First-principles data

3-atom Rh cluster on α-cristobalite SiO2(101) at 4.9 F nm⁻², unreacted with the surface by PBEsol (remark: the same calculation in r2SCAN+rVV10 missed its lab check; rests on an intact structure that is metastable against reacting with the surface; the flat form isn't level) => energy of the heaped or upright form less the flat-lying form 0.32 eV